Calculated properties

- HfSiF8 [P2_1]: r2SCAN+rVV10 magnetic moment 0.00 μ_B/atom
- YNbO3 [P1]: DFT (r2SCAN) magnetic moment 0.00 μ_B/atom
- BaTaAg [P-3m1]: DFT (r2SCAN) (remark: the magnetic order is undecided) magnetic moment 0.01 μ_B/atom
- Ni3Pd5Cu4 [P4/mmm]: DFT (PBEsol) (remark: the magnetic order is undecided) magnetic moment 0.00 μ_B/atom
- Cs2Cd5Te6 [P-4m2]: HSEsol magnetic moment 0.00 μ_B/atom
- BaV10O17 [C2/c]: r2SCAN+U (remark: the magnetic order is undecided) magnetic moment 0.36 μ_B/atom
- CrCoNiCuH4 [Cm]: DFT (r2SCAN) magnetic moment 0.00 μ_B/atom
- CaCdAlAsS2 [R3m]: r2SCAN+rVV10 magnetic moment 0.00 μ_B/atom